| Formula | Symmetry | Case | Theory | Defect formation energy at mid-gap under the most favorable growth conditions [eV] |
|---|---|---|---|---|
| ordered Mg<sub>0.4</sub>Cd<sub>0.6</sub>Se | I-4m2 | Cu-on-Mg substitution | the study of a defect (r2SCAN+rVV10, against HSE06's band edges, with one trapped carrier's self-interaction removed) | 0.32 |